Simulation summary

Calculations on the (001) surface plane of copper zinc gallium telluride (CuZn2GaTe4) [I-42m] (terminated by half a layer of Zn, with 2 Te beneath) with r²SCAN+rVV10 yield a surface formation energy of 0.58 J/m^2.
With r²SCAN+U, we obtain for the (311) surface plane of zinc chromium oxide (ZnCr2O4) [Fd-3m] (terminated by half a layer of Cr, with 3 O beneath, from the bulk band edges) an electron affinity χ of 2.79 eV.
With r²SCAN+rVV10, we obtain for a random solid solution of Ge0.875Mg0.125Se [Immm] (remark: The cell didn't keep the structure that is given, since the atoms of one kind of site moved 0.17 Å together, so its values are those of a distorted form; The semilocal gap was 0.09 eV narrower at other k-points than at the end members' valleys, so the gap is too wide by about that) a ΔH_mix of 42.3 meV per atom, a regular solution parameter Ω of 0.774 eV per shared site, a density of 5.36 g/cm³ and a deviation from Vegard's law, (V − V_Vegard)/V_Vegard of -2.8 %.
Calculations on interstitial Se in radium strontium selenide (Ra2SrSe3) [P-3m1] (in the growth that favours it most) with r²SCAN+rVV10 with HSE06 band edges (remark: further charges may be stable) yield a defect formation energy at the valence band maximum (q = +2) of 0.30 eV, a defect formation energy at the valence band maximum (q = +1) of 0.90 eV, a defect formation energy at the valence band maximum (q = 0) of 1.40 eV, a defect formation energy at the valence band maximum (q = -1) of 4.17 eV and a defect formation energy at the valence band maximum (q = -2) of 6.60 eV.
Calculations on the (100) surface plane of rhodium palladium phosphide (RhPdP) [Pnma] (Pd-terminated, with Rh beneath) with DFT (r2SCAN) yield an outward relaxation of surface Pd atoms relative to the slab center of -0.23 Å.
Calculations on the (100) surface of Sr4Ca3Mg [P4/mmm] (ending in half a plane of Sr over Ca3Mg) with DFT (r2SCAN) yield a WF of 2.72 eV.
With r²SCAN with HSE06 band edges, we obtain for a Ge vacancy in calcium germanide (Ca3Ge4) [P6_3/m] (site 12i at 0.09 0.35 0.1, in the growth that favours it most) (remark: further charges may be stable) a formation energy with the Fermi level at midgap of 1.17 eV.
Calculations on N on O's site in Sr2MgUO6 [P21/c] (site 4e at 0.18 0.21 0.46) with r²SCAN with HSE06 band edges (remark: further charges may be stable) yield an unpaired electron number in the q = +3 state of 0.00, an unpaired electron number in the q = +2 state of 1, an unpaired electron number in the q = 0 state of 1 and an unpaired electron number in the q = -1 state of 0.00.
With r²SCAN+rVV10, we obtain for C20H28N8Na2NiO6(012) surface [P-1] (terminated by N (out of NH), with H (out of 3 H), C (out of C2O), H (out of CNH), CN (out of C2NH2), H (out of CH), C (out of CH), CH2 (out of C2NH2), OH, CN (out of CNH), CO (out of C2O), 2 H (out of 3 H), Na, H (out of NH) and C beneath) an energy of occupied surface states above the valence band maximum of 0.18 eV and a direction-averaged surface stress (tensile positive) of 0.1 N/m.
With hybrid DFT (HSE06), we obtain for a La dopant on a Hf site paired with a Si dopant on a Hf site in monoclinic HfO2 [P2_1/c] a binding energy Eb for Fermi energy at mid-gap (energy released on pairing) of 0.81 eV and a binding energy Eb for neutral pair from neutral constituents (energy released on pairing) of 1.31 eV.
Calculations on a Sn dopant on a Ga site in wurtzite GaSb with DD-RSH-CAM yield a charge-state transition level (+1/0) referenced to the VBM of 0.76 eV and a charge-state transition level (+1/0) under the CBM of 0.00 eV.
With r²SCAN+rVV10 with HSE06 band edges, we obtain for antisite Te on the Zn sublattice in Zn2TeSe [I-42d] a charge-state transition level (+2/+1) referenced to the VBM of 0.21 eV, a charge-state transition level (+2/+1) under the CBM of 2.07 eV, a charge-state transition level (+1/0) referenced to the VBM of 0.75 eV, a charge-state transition level (+1/0) under the CBM of 1.53 eV, a charge-state transition level (0/−1) referenced to the VBM of 1.52 eV and a charge-state transition level (0/−1) under the CBM of 0.76 eV.
With hybrid DFT (HSE06), we obtain for a Si vacancy in Ca2SiB2O7 [P-42_1m] (remark: further charges may be stable) a charge-state transition level (−1/−2) referenced to the VBM of 2.59 eV, a charge-state transition level (−1/−2) under the CBM of 5.13 eV, a charge-state transition level (−2/−4) referenced to the VBM of 4.00 eV and a charge-state transition level (−2/−4) under the CBM of 3.73 eV.
Calculations on the (11-21) surface plane of YPdIn intermetallic [P-62m] (terminated by 2 Pd, with 2 Y beneath and, on the other side, PdIn-terminated, with Y beneath) with DFT (r2SCAN) yield a mean E_surf of 1.14 J/m^2 and an average of the principal surface stresses (mean of both faces, tension positive) of 1.1 N/m.
Calculations on a N dopant on an O site in monoclinic LaTaO4 (site 4e at 0.33 0.67 0.95, in the growth that favours it most) with r²SCAN with HSE06 band edges yield a defect formation energy at the valence band maximum (q = +3) of -4.36 eV, a defect formation energy at the valence band maximum (q = +2) of -2.31 eV, a defect formation energy at the valence band maximum (q = 0) of 2.10 eV and a defect formation energy at the valence band maximum (q = -1) of 3.94 eV.
With r²SCAN with HSE06 band edges, we obtain for a P dopant on a Se site in OsSbSe [P2_1/c] (remark: further charges may be stable) an unpaired electron number in the q = 0 state of 1 and an unpaired electron number in the q = -1 state of 0.00.
With hybrid DFT (HSE06), we obtain for a Mo dopant on an As site in AgZnAsO4 [I-4] (remark: further charges may be stable) a charge-state transition level (+1/0) referenced to the VBM of 2.72 eV and a charge-state transition level (+1/0) under the CBM of 0.08 eV.
Calculations on a random solid solution of Mn1.25V3.75SiB2 [I4/mcm] with DFT (r2SCAN) yield a mean magnitude of ms(Mn) inside atomic spheres of 2.07 Bohr magnetons and a mean magnitude of ms(V) inside atomic spheres of 0.16 Bohr magnetons.
With DFT (r2SCAN), we obtain for the (31-1) surface plane of Sr2Ag2Sn intermetallic [C2/c] (Ag-terminated, with Ag and Sr beneath) a direction-averaged surface stress (tensile positive) of 0.7 N/m.
With hybrid DFT (HSE06), we obtain for a Li dopant on an Al site paired with a Ti dopant on an Al site in w-AlN a defect magnetic moment μ in the q = 0 state of 1 Bohr magnetons, a defect magnetic moment μ in the q = -1 state of 0 Bohr magnetons and a defect magnetic moment μ in the q = -2 state of 1 Bohr magnetons.
With DFT (r2SCAN), we obtain for an O dopant on a N site paired with H at an interstitial site in beta-Si3N4 (remark: the host may rearrange around O_N–H_i(-4); some electrons of O_N–H_i(-4) may be the host's own; O_N–H_i(-4) may not be converged) a metastable charge-state transition level (−3/−4) referenced to the VBM of 4.72 eV.
With r²SCAN with HSE06 band edges, we obtain for a Mo dopant on a Zr site in zirconium oxide (ZrO2) [Pca2_1] an unpaired electron number in the q = -4 state of 0.00.
Calculations on ilmenite-type MnSnO3(01-12) surface [R-3] (O-terminated, with O and Mn beneath) with r²SCAN+U yield a local magnetic moment of the topmost Mn atoms of 4.05 Bohr magnetons.
With DFT (r2SCAN), we obtain for the (10-11) surface plane of BaCa2Mg9 intermetallic [R-3m] (terminated by half a layer of Ba, with Mg beneath) a surface formation energy of 0.72 J/m^2.
With r²SCAN+rVV10, we obtain for titanium tantalum selenide (TiTaSe) [P4/nmm] a lattice strain on going from bulk to free-standing monolayer of -0.2 %, a d_interlayer (bulk) of 9.88 Å and a shortest interlayer contact distance d_min of 3.72 Å.
With r²SCAN+rVV10 with HSE06 band edges, we obtain for a Se vacancy in silver cadmium gallium selenide (AgCd2GaSe4) [I-42m] (in the growth that favours it most) a formation energy with the Fermi level at midgap of 2.17 eV.
Calculations on high-temperature Ba3Y(BO3)3(11-20) surface (BaO-terminated, with Ba beneath, from the bulk band edges) with DFT (r2SCAN) yield a valence band maximum below the vacuum level of 4.28 eV.
Calculations on rock-salt CaS(100) surface [Fm-3m] (CaS-terminated, with CaS beneath) with DFT (r2SCAN) yield a computed energy gap at the surface of 2.80 eV.
With DFT (r2SCAN), we obtain for the (001) surface plane of NbRh2Cu intermetallic [P4/mmm] (terminated by half a layer of Rh, with NbCu beneath) a direction-averaged surface stress (tensile positive) of 2.5 N/m.
With DFT (r2SCAN), we obtain for PdGeF6(0001) surface [R-3] (terminated by half a layer of Pd, with 3 F beneath) an outward relaxation of surface Pd atoms relative to the slab center of -1.14 Å.
Calculations on H at an interstitial site in T-YTaO4 [I4_1/a] with hybrid DFT (HSE06) yield a charge-state transition level (+1/−1) referenced to the VBM of 4.12 eV and a charge-state transition level (+1/−1) under the CBM of 1.93 eV.
With DFT (r2SCAN), we obtain for a neutral Ca vacancy in calcium lanthanum nitride (CaLa5N6) [C2/m] (Ca-rich) an E_f of 5.13 eV.